At the MS1 level, Sb_P (site 1 of 6) in rhombohedral In4Ga3P6As [R3m] (1 out of 18) shows a calculated widest gap near the Fermi level of 0.622 eV and a calculated gap between filled and empty levels of 0.622 eV.
At the r²SCAN+D4 level, V_P^0 (site 1 of 4) in orthorhombic Al4P3As [Amm2] (32-atom supercell, elemental reference states) (remark: doubtful: it includes the strain energy of another functional's geometry) shows a formation energy of 4.86 eV.